First-principles data

| Formula | Symmetry | Case | Theory | Remark | Result |
|---|---|---|---|---|---|
| diamond cubic Si | Fd-3m | interstitial N next to interstitial O, charge +1, atom: O with 3 Si at 1.77 to 1.83 Å, part of the defect | HSE06 ΔSCF on r²SCAN geometries | such values missed their lab check; one k-point can split like atoms by about 0.3 eV | O 1s core-level shift with respect to the oxygen interstitial in the 0 charge state 2.16 eV |
| cubic W | Pm-3n | slip on (011) with slip vector [100], between atomic planes 0.89 Å apart | RPBE on r²SCAN geometries | not checked against measurements | γ<sub>usf</sub>, relaxed parallel as well as perpendicular to the slip plane 2377 mJ/m² |
| conversion of MoO(NH)Cl<sub>2</sub>* and H* to MoO(NH)Cl* and HCl* on the mixed Mo–N termination of β-Mo<sub>2</sub>N(001) | - | - | optB88-vdW//rev-vdW-DF2 | the same calculation in rev-vdW-DF2 missed its lab check; the program warned about an electronic state; only an estimate, as no saddle converged | barrier height from the separately adsorbed reactants 2.33 eV |
| reaction cyclo[CH(SiCl)CHCHCHCH]* → (Cp)* + SiCl* on Si/Ti-terminated C54-TiSi2(131) (axes a < b < c) | - | - | rev-vdW-DF2 | not checked against measurements | ΔE<sub>r</sub> (each adsorbed species calculated separately) -0.97 eV |
| α-Al<sub>2</sub>O<sub>3</sub> | - | W interstitial (W<sub>i</sub>) | DD-RSH-CAM | a lower state may be missing; this method missed its lab check | most positive stable charge 6 e; lowest stable charge state -2 e |
| amorphous HfO<sub>2</sub> with 6.7×10¹⁴ OH/cm² | - | (cyclopentadienyl)tris(dimethylamido)hafnium adsorbed on a full inhibitor layer of bis(dimethylamino)dimethylsilane (bound by SiMe2(NMe2)2 + H* → SiC4H12N* + C2H7N; 1.7 per nm²), 1.19 nm² cell | HSE06-D3(BJ)//r²SCAN+rVV10 | not checked against measurements; one patch of a glass that a learned potential made | adsorption energy of the intact molecule, negative when bound -0.90 eV |
| gas-phase ion-pair formation e⁻ + MeNHNH2 → CH3NHNH⁺ + H⁻ + e⁻ | - | parent molecule: methylhydrazine | r²SCAN-D4//ωB97X-D3(BJ) | not checked against measurements | thermochemical threshold at 0 K 9.65 eV |
| zinc blende BP | F-43m | Y atom occupying a B lattice site (YB), neutral, Y relaxed off the site | r2SCAN | - | interatomic distance from Y to each of its 3 nearest P among the neighbours of Y and of its original site 2.42 angstrom; longitudinal force constant between Y and each of the 3 nearest P atoms neighboring it or its starting site 15.1 eV/Å²; interatomic distance from Y to each of its 3 nearest B among the neighbours of Y and of its original site 2.65 angstrom; longitudinal force constant between Y and each of the 3 nearest B atoms neighboring it or its starting site 2.8 eV/Å²; d(Y–P) for the 4th closest P atom among the neighbours of Y and of its initial site 2.76 angstrom; radial force constant for the 4th shortest Y–P contact (counting P atoms neighbouring Y or its unrelaxed site) 5.7 eV/Å² |
| clean Ru(0001) | - | Ru atom (bonded to 10 C) of intact adsorbed Ru(EtCp)2, coverage 0.99 per nm² | r²SCAN on r²SCAN+rVV10 geometries | at best metastable, as a reacted form is lower; a charge-transfer final state, so the main line may lie higher | final-state Bader charge of Ru, including the core-hole charge 0.34 e; adsorbate's uptake of Bader electrons in response to core ionisation (overstates the charge transfer) 0.80 |
| CH3CH2CH2C adsorbed on Al-terminated Al3Ti(110) | - | - | rev-vdW-DF2 | this method missed its lab check | reaction energy of formation from gaseous CH<sub>4</sub> and gaseous H<sub>2</sub> 3.01 eV |
| surface reaction Ta(NH<sub>2</sub>)Br<sub>2</sub>(ads) + H(ads) → Ta(NH<sub>2</sub>)Br(ads) + HBr(ads) on N-terminated ε-TaN(10-11) | - | - | r²SCAN+rVV10//rev-vdW-DF2 | this method puts whole depositions too far uphill | ΔE<sub>r</sub> (each adsorbed species calculated separately) 2.32 eV |
| hcp Ti | - | F interstitial (F<sub>i</sub>), in the lowest form on its migration path | RPBE | the same calculation in PBEsol missed its lab check | relaxation volume ΔV<sub>rel</sub> 7.5 Å3 |
| gaseous ScBr2(NH2) | - | name: amidodibromoscandium | ωB97X-D3(BJ) | - | central atom–ligand distance d(Sc–Br) 2.447 angstrom; Sc–N distance 1.936 angstrom; bromine–scandium–bromine angle 128 °; bond angle ∠(Br–Sc–N) 116 ° |
| amorphous In-Zn-O with In:Zn = 1:2 | - | In atom (bonded to 5 O; 3.99 Å from the defect) at an O vacancy holding two H (charge 0; as two H on metals; the missing O was bonded to 4 In; nearest metals In at 2.3 Å, In at 2.6 Å, In at 2.6 Å, In at 2.8 Å and Zn at 3.0 Å) | LAK on r²SCAN geometries | such values missed their lab check, which had only other elements; a learned potential made the glass | QCC C_Q for In-115 225 MHz |
| bixbyite In<sub>2</sub>O<sub>3</sub> | - | F–Mg defect pair (FO–MgIn), in its lowest form at each charge | HSE06 | not checked against measurements | ε(+1/0) − E<sub>v</sub> 0.35 eV; pressure coefficient of the (+1/0) charge transition level with respect to the valence band edge -11 meV/GPa; pressure coefficient of the (+1/0) transition level relative to the conduction band, as depth below the CBM 48 meV/GPa |
| (Zn, Ti)-codoped w-AlN with Zn on 25% and Ti on 25% of cation sites | - | stress-free, one quasi-random Al24Zn12Ti12N48 cell | r2SCAN | not checked against measurements | a 3.196 angstrom; c-axis lattice parameter 5.073 angstrom |
| free-standing rock-salt (Fm-3m) AlN(100) slab with 5 cation layers | - | bare | HSE06 on r²SCAN+rVV10 geometries | not checked against measurements; the k-mesh can miss a band edge | E<sub>vac</sub> − E<sub>CBM</sub>(bulk) averaged over both faces -0.83 eV |
| Cr(CO)<sub>6</sub>/Cu(111), clean surface | - | coverage 1.14 per nm², intact | r²SCAN+rVV10 | at best metastable, as a reacted form is lower in r2SCAN+rVV10 | slab deformation energy 0.00 eV; energy cost of distorting the adsorbate from its free geometry to its adsorbed geometry 0.01 eV; adsorbate-surface interaction energy relative to the deformed fragments -0.45 eV; non-local van der Waals contribution to the adsorption energy -0.39 eV |
| gaseous MoO2Cl(NEtMe) | - | name: chloro(ethylmethylamido)dioxomolybdenum | r²SCAN-D4//ωB97X-D3(BJ) | not checked against measurements | vertical ionisation energy (VIE) 9.18 eV; vertical electron affinity (VEA) 0.50 eV; AEA 1.44 eV; vertical photodetachment energy of the anion 2.25 eV |
| cubic RhAl | Pm-3m | randomly distributed Al vacancies, 2.8 per 100 lattice sites, or 6% of the Al sites | PBEsol | - | volumetric mass density 8.22 g cm⁻³; volume change relative to the perfect crystal with the same number of lattice sites (uncertainty at least 0.5 percentage points) -1.1 % |
| Y atom inserted into amorphous Si<sub>3</sub>N<sub>4</sub> | - | charge +1, Fermi level at mid-gap, mean over cells' lowest sites | DD-PBE0 on r²SCAN geometries | not checked against measurements; a learned potential made the glass; the guest binds to a flaw of the glass in some cells; the glass settled further in some cells | incorporation energy relative to an isolated Y atom -5.80 eV |
| free-standing TiO<sub>2</sub> in the rutile structure (P42/mnm, (001) slab, thickness = 10 cation layers) | - | at -2% biaxial strain, bare | r²SCAN+rVV10 | this method missed its lab check | (d_7,8 − d<sub>bulk</sub>)/d<sub>bulk</sub> for cation planes numbered from the face with higher E<sub>vac</sub> -28.1 %; (d_8,9 − d<sub>bulk</sub>)/d<sub>bulk</sub> for cation planes numbered from the face with higher E<sub>vac</sub> 39.4 %; (d_9,10 − d<sub>bulk</sub>)/d<sub>bulk</sub> for cation planes numbered from the face with higher E<sub>vac</sub> -44.9 % |
| hexagonal Pd<sub>2</sub>Si | P-62m | missing Si atom (VSi) | RPBE + transition-state theory with r²SCAN vibrations | the same calculation in r2SCAN missed its lab check on diffusion in compounds; the barrier is too low for transition-state theory; the vibrations may not be converged with the k-points; the crystal distorts easily, so it may depend on the cell; may be far off, as the crystal is nearly unstable | log10 D<sub>d</sub> ∥ c (defect diffusivity in cm²/s, T = 300 °C) -3.2 |
| α-quartz SiO2 | P3221 | C on O's site next to C on O's site, charge +1, spin 1/2, about C1 symmetry, nucleus: Si with 3 O at 1.60 to 1.61 Å and 1 C at 1.87 Å, 1.87 Å from the atom with the most spin | DD-PBE0 on HSE06 geometries | this charge is never the stable one; the isotropic part lacks core polarization | ²⁹Si Fermi contact term -37.5 MHz; ²⁹Si anisotropic HFCC A<sub>aniso</sub> (A∥ = A<sub>iso</sub> + 2A_aniso) -5.28 MHz |
| 0°-aligned PtSe<sub>2</sub>-on-GaSe heterobilayer with AbbA-BcA stacking order | - | sites lettered from the bottom, anions in capitals, strained to a common lattice | HSE06 on r²SCAN+rVV10 geometries | not checked against measurements | computed energy gap 1.77 eV |
| an isolated pair of neutral Ga and Ir atoms | - | lowest electronic state found, positive if the Ir end is positive | scalar-relativistic r²SCAN | - | μ at 0.35 Å separation 1.30 D; μ at 0.4 Å separation -3.70 D; μ at 0.45 Å separation -1.76 D; μ at 0.5 Å separation -1.18 D; μ at 0.6 Å separation -0.46 D; μ at 0.7 Å separation -0.17 D |
| substitutional Cu on one Si site 1.9 Å below the Si-terminated TaSi<sub>2</sub>(10-12) surface | - | - | RPBE on rescaled rev-vdW-DF2 geometries | the same calculation in rev-vdW-DF2 missed its lab check on pure metals | reaction energy ΔE for host + Cu(s) → Cu-substituted host + Si(s) 1.39 eV; segregation energy ΔE<sub>seg</sub> referenced to a like site 4.2 Å beneath the surface (negative values favour this site) 0.13 eV |
| gaseous GaF2I | - | name: difluoroiodogallium | ωB97M-V//ωB97X-D3(BJ) | - | Ga(4s) character of the attached electron's orbital at the anion's equilibrium geometry 39 %; I(5p) character of the attached electron's orbital at the anion's equilibrium geometry 21 %; Ga(4p) character of the attached electron's orbital at the anion's equilibrium geometry 20 %; F(2p) character of the attached electron's orbital at the anion's equilibrium geometry 12 %; excess-electron orbital weight outside the occupied free-atom shells (relaxed anion) 8 %; excess-electron orbital RMS radius (optimised anion) 2.1 angstrom |
| bare Mo(110) | - | reaction MoOCl4 → MoCl4* + O* at a full inhibitor layer of butanethiol (bound by BuSH → C4H9S* + ½ H2; 5.9 per nm²), 1.54 nm² cell | r²SCAN+rVV10 | not checked against measurements; the inhibitors move aside, over an unknown barrier | reaction energy to the adsorbed products, relative to the separated reactants -2.14 eV |
| Cu-substituted tetragonal MoSi<sub>2</sub>(112) (Si-terminated, one Si → Cu, site depth 0.5 Å) | - | - | BEEF-vdW on rescaled rev-vdW-DF2 geometries | the same calculation in rev-vdW-DF2 missed its lab check on pure metals | reaction energy ΔE for host + Cu(s) → Cu-substituted host + Si(s) 0.38 eV; segregation energy ΔE<sub>seg</sub> referenced to a like site 4.4 Å beneath the surface (negative values favour this site) -1.39 eV |
| Al(C2H5)Br adsorbed on Al-terminated γ-TiAl(110) | - | - | rev-vdW-DF2 | - | C–C bond length in the adsorbate 1.54 angstrom |
| Al3Sc | Pm-3m | interstitial I, I takes a site of Al and pushes that atom out, under 1 bar of I2, if no compound forms | r2SCAN | not checked against measurements; the small cell strains the interstitial, raising its energy | log₁₀ c<sub>eq</sub> (dissolved I atoms per host atom, T = 100 °C) -79.7; log₁₀ c<sub>eq</sub> (dissolved I atoms per host atom, T = 400 °C) -46.1; log₁₀ c<sub>eq</sub> (dissolved I atoms per host atom, T = 800 °C) -30.5 |